Crystal, System, Method, Result
gaseous Au(C2H4), name: (ethylene)gold, ωB97X-D3(BJ), r(Au-C) (center to ligand) 2.423 Å
gaseous AuMe(PEt3), -, PBE0-D3(BJ), Au-L bond length (L bound through C) 2.057 Å; Au-L bond length (L bound through P) 2.291 Å; IAO net atomic charge on the central gold atom 0.22 e; Bader charge of the central Au atom -0.06 e
gaseous AuMe(PH3)⁺, "doublet, cation of: methyl(phosphine)gold", ωB97X-D3(BJ), distance between Au and C 2.211 Å; distance between Au and P 2.300 Å; θ(C–Au–P) 180 degrees
gaseous AuMe(N2), -, PBE0-D3(BJ), Au-L bond length (L bound through C) 2.008 Å; Au-L bond length (L bound through N) 2.036 Å; IAO net atomic charge on the central gold atom 0.34 e; Bader charge of the central Au atom 0.19 e